{"compound": "(001)-oriented Cu9NaSi3 surface", "space_group": "C2/m", "method": "r²SCAN", "adsorption energy of whole CH4 in r2SCAN [eV]": -0.12}
{"compound": "(010)-oriented HgAg2GeTe3S surface", "space_group": "Cm", "method": "r²SCAN", "adsorption energy of whole CH4 in r2SCAN [eV]": -0.12}
{"compound": "(010)-oriented Ga2Ca2O5 surface", "space_group": "Ima2", "method": "r²SCAN", "adsorption energy of whole CH4 in r2SCAN [eV]": -0.24}
{"compound": "(11-21)-oriented Cd3Au2Ca3 surface", "space_group": "P-62m", "method": "r²SCAN", "adsorption energy of whole CH4 in r2SCAN [eV]": -0.15}
{"compound": "(110)-oriented IrNi3Sc4 surface", "space_group": "Im-3m", "method": "r²SCAN", "adsorption energy of whole CH4 in r2SCAN [eV]": -0.12}
{"compound": "(100)-oriented Mn3Cd2O8 surface", "space_group": "C2/m", "method": "r²SCAN", "adsorption energy of whole CH4 in r2SCAN [eV]": -0.19}
{"compound": "(10-11)-oriented Rh3Ni3MgP4 surface", "space_group": "P-6m2", "method": "r²SCAN", "adsorption energy of whole CH4 in r2SCAN [eV]": -0.22}
{"compound": "(001)-oriented orthorhombic divanadium pentoxide surface", "space_group": "Pmmn", "method": "r²SCAN", "adsorption energy of whole CH4 in r2SCAN [eV]": -0.07}
{"compound": "(110)-oriented IrLa3Cl3 surface", "space_group": "I4_132", "method": "r²SCAN", "adsorption energy of whole CH4 in r2SCAN [eV]": -0.22}
{"compound": "(001)-oriented RuY2 surface", "space_group": "Pnma", "method": "r²SCAN", "adsorption energy of whole CH4 in r2SCAN [eV]": -0.15}
{"compound": "(10-10)-oriented niobium monophosphide surface", "space_group": "P-6m2", "method": "r²SCAN", "adsorption energy of whole CH4 in r2SCAN [eV]": -0.27}
{"compound": "(01-12)-oriented GaRh3Sm2 surface", "space_group": "R-3m", "method": "r²SCAN", "adsorption energy of whole CH4 in r2SCAN [eV]": -0.24}
{"compound": "(100)-oriented Zr3HfCN3 surface", "space_group": "Pm-3m", "method": "r²SCAN", "adsorption energy of whole CH4 in r2SCAN [eV]": -0.11}
{"compound": "(010)-oriented SnCdCu2Te3S surface", "space_group": "Cm", "method": "r²SCAN", "adsorption energy of whole CH4 in r2SCAN [eV]": -0.14}
{"compound": "HoScRh8B8", "space_group": "P-4m2", "system": "(001) surface", "method": "r²SCAN", "adsorption energy of whole CH4 in r2SCAN [eV]": -0.37}
{"compound": "In2AsP", "space_group": "P-4m2", "system": "(112) surface", "method": "r²SCAN", "adsorption energy of whole CH4 in r2SCAN [eV]": -0.10}
{"compound": "(010)-oriented Cu3AsSe3S surface", "space_group": "Cm", "method": "r²SCAN", "adsorption energy of whole CH4 in r2SCAN [eV]": -0.07}
{"compound": "Cu2ZnSiSe3S", "space_group": "Cm", "system": "(010) surface", "method": "r²SCAN", "adsorption energy of whole CH4 in r2SCAN [eV]": -0.11}
{"compound": "(101)-oriented CoScGe surface", "space_group": "Pnma", "method": "r²SCAN", "adsorption energy of whole CH4 in r2SCAN [eV]": -0.21}
{"compound": "SrPd4Pb2", "space_group": "I4/mcm", "system": "(100) surface", "method": "r²SCAN", "adsorption energy of whole CH4 in r2SCAN [eV]": -0.20}
{"compound": "PrAg2Zn3", "space_group": "P6/mmm", "system": "(11-21) surface", "method": "r²SCAN", "adsorption energy of whole CH4 in r2SCAN [eV]": -0.28}
{"compound": "Ta2MoIr", "space_group": "Fm-3m", "system": "(110) surface", "method": "r²SCAN", "adsorption energy of whole CH4 in r2SCAN [eV]": -0.13}
{"compound": "(010)-oriented La3LiGe3 surface", "space_group": "Cmcm", "method": "r²SCAN", "adsorption energy of whole CH4 in r2SCAN [eV]": -0.19}
{"compound": "Sc2CoCuSn2", "space_group": "P3m1", "system": "(10-12) surface", "method": "r²SCAN", "adsorption energy of whole CH4 in r2SCAN [eV]": -0.24}
{"compound": "(100)-oriented AuLa3Cl3 surface", "space_group": "I4_132", "method": "r²SCAN", "adsorption energy of whole CH4 in r2SCAN [eV]": -0.23}
{"compound": "(010)-oriented Ca2GeS4 surface", "space_group": "Pnma", "method": "r²SCAN", "adsorption energy of whole CH4 in r2SCAN [eV]": -0.37}
{"compound": "(010)-oriented Al2Ba3Si3 surface", "space_group": "Cmcm", "method": "r²SCAN", "adsorption energy of whole CH4 in r2SCAN [eV]": -0.13}
{"compound": "(001)-oriented MgSc2Si2 surface", "space_group": "P4/mbm", "method": "r²SCAN", "adsorption energy of whole CH4 in r2SCAN [eV]": -0.08}
{"compound": "(010)-oriented InCu3La3 surface", "space_group": "Cmcm", "method": "r²SCAN", "adsorption energy of whole CH4 in r2SCAN [eV]": -0.20}
{"compound": "(110)-oriented AlHfRh2 surface", "space_group": "Fm-3m", "method": "r²SCAN", "adsorption energy of whole CH4 in r2SCAN [eV]": -0.27}
{"compound": "(010)-oriented GaInTe3 surface", "space_group": "Cc", "method": "r²SCAN", "adsorption energy of whole CH4 in r2SCAN [eV]": -0.13}
{"compound": "(130)-oriented Ti3SiO surface", "space_group": "Cmcm", "method": "r²SCAN", "adsorption energy of whole CH4 in r2SCAN [eV]": -0.13}